First-principles data

- SnGe3SeTe3 (Pm), -1% biaxial strain in the (001) plane: HSE06 theoretical band gap 0.46 eV